Within r2SCAN+SOC, LuO2 in #2 is found to have a density of electronic states g(E) within roughly 0.2 eV on either side of the Fermi level of 0.501 states/eV per atom. Within rVV10, 1T-MnSe2 in P-3m1 (+2.25% biaxial strain in the (0001) plane, other dimensions held) is found to have a density of electronic states g(E) within roughly 0.2 eV on either side of the Fermi level of 0.471 states/eV per atom, an avg. Fermi velocity v_F of 2.815 10⁵ m/s, a spin polarisation of the electronic states near the Fermi level of -5.28 %, a maximum spin magnetic moment on a single atom of 3.133 μ_B, an elastic strain energy of 6.511 meV/atom and a mean in-plane stress σ_∥ (positive = tensile) of 2.270 GPa. As measured, unstrained MnSe2 (pyrite, Pa-3) has an ordered moment of 5 μB (for Mn). Within hybrid DFT (HSE06), LaPtC2 in #38 is found to have a density of electronic states g(E) within roughly 0.2 eV on either side of the Fermi level of 0.249 states/eV per atom and an avg. Fermi velocity v_F of 4.905 10⁵ m/s. Within BEEF-vdW, SrRhSn in #129 (remark: doubtful: the average over energy may be far from the value at the Fermi level itself, and can even change the other way) is found to have a density of electronic states g(E) within roughly 0.2 eV on either side of the Fermi level of 0.930 states/eV per atom. Within DFT (r2SCAN), LaZrCo2Si2 in #164 (biaxial ε_∥ = -3%, (0001) plane) is found to have a density of electronic states g(E) within roughly 0.2 eV on either side of the Fermi level of 0.844 states/eV per atom, an elastic strain energy of 21.55 meV/atom and a mean in-plane stress σ_∥ (positive = tensile) of -6.166 GPa. YAl in #63 was studied in DFT (LDA), where its density of electronic states g(E) within roughly 0.2 eV on either side of the Fermi level equals 1.175 states/eV per atom and its avg. Fermi velocity v_F equals 2.709 10⁵ m/s. Lu4N3 in #139 (using the Y4N3 cell parameters) was studied in hybrid DFT (HSE06), where its density of electronic states g(E) within roughly 0.2 eV on either side of the Fermi level equals 0.275 states/eV per atom. Mg2PbSiBi4 in #82 was studied in hybrid DFT (HSE06), where its density of electronic states g(E) within roughly 0.2 eV on either side of the Fermi level equals 0.024 states/eV per atom.